Computed values

compound, space group, system, functional, remark, result
MnB2, P6/mmm, "W substituting for Mn, 1 in 8", PBEsol, not the ground state, lattice constant a 2.987 Å; c-axis lattice parameter 2.933 Å; ⟨d⟩ from the doped site to its 12 NNs 2.304 Å; relative variation of the volume per atom 3.077 %
(001) intermetallic PdNi2Sn4 surface, "C2/m, monoclinic", 10.1 Å thick film, LDA, -, calculated E_gap 0.0 eV